Simulation summary

Compound	Space group	Case	Theory	Density of states within about 0.4 eV of the Fermi energy [states/eV per atom]
ordered Hf₀.₅Ti₀.₅N	Pmmn, #59	germanium incorporated on the titanium sublattice (Ge_Ti), site fraction 1/8	GGA-PBEsol	0.329
MnP-type NiSi	Pnma, #62	-	r²SCAN	0.259